Q: What does r2SCAN+rVV10 give for GaEt3 adsorbed on bare NiAl(110) (coverage 1.08 per nm², intact) (remark: at best metastable, as a reacted form is lower in r2SCAN+rVV10)?
A: The min. d(Ga–Al), adsorbate Ga to surface Al is 2.71 angstrom, the min. d(Ga–Ni), adsorbate Ga to surface Ni is 2.49 angstrom and the largest Ga-C bond length change, adsorbed minus free molecule is 0.148 angstrom.